r²SCAN predicts that a C_{O}-Zr_{Hf} pair in m-HfO2 (charge +4, at a 3-fold site of O, C1 symmetry, local vibrational mode: the highest of 3, mainly a stretch of O-C) (remark: its lab check passed, but had no case like this) has a wave number within the harmonic approximation of 1302 cm⁻¹, a harmonic LVM frequency (defect carbon as ¹³C instead of ¹²C) of 1271 cm⁻¹ and a ¹⁸O-labelled mode wavenumber in the harmonic approximation (label replacing one ¹⁶O at 1.30 Å from the C of the defect) of 1280 cm⁻¹.
rev-vdW-DF2 gives the TiSi(210) surface reaction C2H5* → CH3CH* + H* (Si-terminated slab, cell edges b < c < a) (remark: not checked against measurements) a reaction energy for separately adsorbed reactants and products of -0.27 eV.
LAK on r²SCAN geometries predicts that an In atom (bonded to 4 O at 2.07 to 2.16 Å) in In-Ga-Zn oxide (amorphous, 1:4:1 metal atomic ratio) (melt-quench model no. 2, without defects) (remark: such values missed their lab check, which had only other elements; a learned potential made the glass) has a ¹¹⁵In NQCC (C_Q) of 197 MHz.
scalar-relativistic ωB97M-V gives the lithium–titanium neutral-atom pair in isolation (collision: head-on, energy: CM frame, electronic state: lowest found) (remark: not checked against measurements) a classical turning point at 1000 eV of 0.2536 Å and a classical turning point at 3000 eV of 0.1385 Å.
r²SCAN-D4//ωB97X-D3(BJ) gives the gas-phase dissociation AsEt2 → AsEt + C2H5 (remark: not checked against measurements) a ΔE_diss(0 K) of 2.26 eV.
HSE06 ΔSCF on r²SCAN+rVV10 geometries gives a Ru atom (in O3Ru; bonded to 3 O, and to 2 Si of the surface) of reacted RuO4 (split into O2Ru (on Si) and 2 × O (on Si)) on Si(100)-(2×1) with the dangling bond of every dimer atom saturated by one H (coverage = 0.85/nm2) (remark: not checked against measurements; other products may be lower; less sure, as electrons probably drifted into a level that the hole pulls down; less sure for a transition metal in a compound) a ΔE_B(Ru 3d5/2) relative to Ru bound to 4 O in RuO4(g) of -11.82 eV.
RPA@PBEsol//r²SCAN+rVV10 predicts that aniline adsorbed on bare Ru(0001) (coverage 0.99 per nm², intact) (remark: this method missed its lab check) has a binding energy to the surface (negative if bound) of -2.94 eV.
r²SCAN+rVV10 predicts that a Se vacancy with added N near the interface of amorphous HfO2 on monolayer WSe2 (within 1L WSe2, 1.6 Å away from interface no. 1) (remark: one site in one model; not checked against measurements) has a N binding energy at fixed charge state q = 0 (free-atom reference, positive = bound) of 6.61 eV, a N binding energy at fixed charge state q = -1 (free-atom reference, positive = bound) of 7.39 eV, a binding energy (positive if bound) relative to a free N atom (Fermi level at the VBM of monolayer WSe2) of 6.61 eV, a binding energy (positive if bound) relative to a free N atom (Fermi level at mid-gap of monolayer WSe2) of 7.12 eV and a binding energy (positive if bound) relative to a free N atom (Fermi level at the CBM of monolayer WSe2) of 7.39 eV.
r²SCAN-D4//ωB97X-D3(BJ) predicts that the gas-phase dissociative ionization e⁻ + PtI → Pt⁺ + I + 2 e⁻ (remark: not checked against measurements; includes a large, rough spin-orbit shift) has a thermodynamic threshold (T = 0 K) of 11.79 eV.
r²SCAN+rVV10 gives SiH2Cl2 adsorbed on fluorinated α-Al2O3(0001), with 15.3 bridging F per nm² (coverage 0.73 per nm², intact) a Q_Bader(adsorbate), net of 0.02 e and a vacuum level shift ΔE_vac due to adsorption of -0.11 eV.
RPBE//rev-vdW-DF2 predicts that decomposition of adsorbed CH2NH2 to adsorbed CH2 and adsorbed NH2 on Co/Si-terminated CoSi(100) (remark: not checked against measurements) has a reaction energy for separately adsorbed reactants and products of -0.33 eV.
GGA-PBEsol gives Si3N4 (P63/m) (β-Si3N4-type structure, in uniaxial strain normal to (11-20), lateral lattice held) a true stress at 18% tensile strain of 53.4 GPa, a true stress at 20.1% tensile strain of 55.0 GPa, a true stress at 21% tensile strain of 55.1 GPa, a true stress at 21.4% tensile strain of 54.7 GPa, a true stress at 21.8% tensile strain of 54.5 GPa and a true stress at 22.5% tensile strain of 53.2 GPa.
binary-encounter-Bethe (BEB) theory on Hartree-Fock orbitals with an ωB97M-V threshold gives gaseous Al(CF3) (name: (trifluoromethyl)aluminium) (remark: not checked against measurements) a peak electron-impact total ionization cross section (TICS) of 7.27 Å² and an electron energy E_max at peak ionization cross section of 91 eV.
r²SCAN-D4//ωB97X-D3(BJ) gives the gas-phase dissociative electron attachment e⁻ + Mo(Me-amd)2 → Mo(Me-amd)⁻ + Me-amd (Me-amd: N,N'-dimethylacetamidinato) (remark: not checked against measurements; a ground state's spin is unsure) a thermodynamic threshold (T = 0 K) of 4.00 eV.
r²SCAN predicts that V_O in TiN(001)/a-Ta2O5/TiN(001) with 5.2 additional O/nm² (d = 1.9 Å from the electrode's outermost plane, interface 2, 1 Ta + 1 Ti coordination, 8.6×10¹³ cm^-2) (remark: one site in one model; only metastable here) has a Bader charge transfer from defect to electrode, in electrons gained by the electrode of 0.78 and a distance between the closest Ti and Ta atoms across the vacancy of 4.33 Å.
HSE06 on r²SCAN geometries predicts that a Zn atom (bonded to 4 O; 2.28 Å from the defect) at an O vacancy (charge 0; the missing O was bonded to 2 In and 2 Zn; nearest metals Zn at 1.7 Å, In at 2.0 Å, Zn at 2.3 Å, In at 2.5 Å and In at 3.2 Å) in amorphous In-Ga-Zn oxide (In:Ga:Zn = 3:1:2) (remark: such values missed their lab check; a learned potential made the glass; it may ionize in a larger cell) has a ⁶⁷Zn quadrupole coupling constant (C_Q) of 27.2 MHz.
PBEsol + Kubo-Greenwood predicts that amorphous-phase Mo5Si3 (simulated melt quench, clamped nuclei) (remark: the same calculation in r2SCAN missed its lab check on glasses; a learned potential made the glass) has a residual (temperature-independent) part of the resistivity of 162 uOhm cm.
DD-RSH-CAM gives C_{Sb} in AlSb (remark: this method missed its lab check) a maximum stable charge state of 0.00 e and a minimum stable charge state of -1 e.
PBEsol ΔSCF on r²SCAN+rVV10 geometries predicts that a surface O atom (bonded to Si, and to Ta of the adsorbate; 0.1 Å above the adsorbate-free surface's top heavy atom) beside the adsorbed product of the step O-H* + Ta(NMe2)5 → O-Ta(NMe2)4* + HNMe2 on α-cristobalite SiO2(101) slab with single (Q3) silanols at a coverage of 4.9 nm⁻² (coverage = 0.61/nm2) (remark: its lab check passed, but had no case like this; the product may have lower forms) has an O 1s BE (vs. E_vac of the adsorbate-free surface, one-point calibration to experiment) of 536.07 eV and an O 1s chemical shift referenced to the substrate's own O 1s line of -1.88 eV.
RPBE predicts that Al_ads on the Al/Zr-terminated (10-11) surface of Zr4Al3 (P6/mmm) (outermost atoms shifted to the lowest-energy configuration found without enlarging the as-cut cell) (remark: not checked against measurements; uses lower magnetic states in which it wasn't relaxed) has an E_form^eff (T = 300 °C, vs. bulk crystal at exact stoichiometry) of 0.88 eV.
DD-RSH-CAM gives interstitial N in In3AlAs4 (P-43m) (an ordered alloy) (remark: a lower state may be missing; spin-orbit coupling matters here, and is left out; this method missed its lab check) a (+/0) thermodynamic transition level above the valence band edge of 0.36 eV, a (+/0) thermodynamic transition level below the conduction band edge of 0.80 eV, a (0/−) thermodynamic transition level above the valence band edge of 1.03 eV and a (0/−) thermodynamic transition level below the conduction band edge of 0.12 eV.
r²SCAN+rVV10//rev-vdW-DF2 predicts that surface-bound SiH on the (110) facet of tungsten (in-plane cell area 1.14 nm²) has a mean reaction energy per adsorbate for forming the adlayer from SiH4(g) and H2(g), at 14.1 nm⁻² of -1.20 eV.
PBEsol ΔSCF on r²SCAN geometries gives a Hf atom (bonded to 7 O at 2.08 to 2.27 Å; 3.1 Å into the monoclinic HfO2(010) from the electrode's outer plane) in a stack of monoclinic HfO2(010) between Mo(110) electrodes with 5.6 more O per nm² (remark: atoms' shifts narrowly missed their lab check; one small model of the interface; a final state screened by an electron from the metal, up to 1 eV under the poorly screened one; the shift's zero is unsure by a few tenths of an eV; the frozen core made Hf's shifts 21% too large in test molecules) a Hf 4f core-level shift with respect to the mean binding energy 3–5.5 Å from the metal in m-HfO2(010) of 0.04 eV, an initial-state contribution to the Hf 4f core-level shift relative to the mean line position 3 to 5.5 Å from the metal in monoclinic HfO2(010) of 0.18 eV and a ΔBE_final-state(Hf 4f) (reference: mean line in m-HfO2(010), 3–5.5 Å from the metal) of -0.14 eV.
B2GP-PLYP-D3(BJ)//ωB97X-D3(BJ) gives the gas-phase dissociative electron attachment e⁻ + AsPhCl2 → AsPhCl⁻ + Cl (remark: not checked against measurements) a thermodynamic threshold (T = 0 K) of 1.52 eV.